Formula  Symmetry  Case  Functional  Result
half-Heusler LiMgAs  -  pressure: 10 GPa  GGA-PBEsol  hole effective mass (harmonic mean over directions) 0.310 mₑ
InB3N4  P-43m  +0.75% biaxial strain in the (001) plane  GFN1-xTB (tight binding)  hole effective mass (harmonic mean over directions) 1.086 mₑ; elastic strain energy 1.107 meV/atom; average in-plane stress (tensile positive) 2.880 GPa
ordered In0.5Al0.5P  P-4m2, No. 115  +2.4% (100) biaxial strain, out-of-plane dimension fixed  GGA-PBE  hole effective mass (harmonic mean over directions) 0.237 mₑ
ScAuC  P63mc  -  r²SCAN  hole effective mass (harmonic mean over directions) 0.385 mₑ